crystal	system	theory	remark	change in adsorption energy from the clean surface (positive if weaker) [eV]
NH₂NH(ads) on Ru(0001) (1.9 CH3C5H4/nm² preadsorbed)	1.59 nm² of surface per periodic cell	rev-vdW-DF2	this method missed its lab check on clean surfaces; the clean surface's cell may differ in width	0.40